Simulation summary

compound  space group  system  method  result
GaSi3C3N  Pm  -  DFT (r2SCAN)  vibrational free energy (50 K) 104 meV/atom; vibrational free energy (100 K) 104 meV/atom; vibrational free energy (200 K) 100 meV/atom; vibrational free energy (298 K) 92 meV/atom; vibrational free energy (600 K) 40 meV/atom; vibrational free energy (1000 K) -79 meV/atom
CaFe2O4-type Al2MgO4  -  at 600 K  DFT (r2SCAN)  lattice thermal conductivity (a) 3.5 W/(m K); lattice thermal conductivity (b) 8.6 W/(m K); lattice thermal conductivity (c) 3.8 W/(m K)